Simulation summary

silicon (Fd-3m, No. 227), silicon recoil atom, struck atom bonded to 4 Si, 17.2 eV transferred, single event, 144 atoms per cell, 0 K, initial momentum along [1 -0.62 0.12], 43° off the direction to a bonded atom, Si lying 3.7 Å downrange at a lateral offset of 1.0 Å; r2SCAN molecular dynamics (remark: from the last frame, without relaxing); number of surviving Si vacancies: 1; number of surviving interstitials, off-site atoms and antisites: 1; like-atom replacement count: 1; distance between the initial and final positions of the primary knock-on atom (PKA): 4.5 Å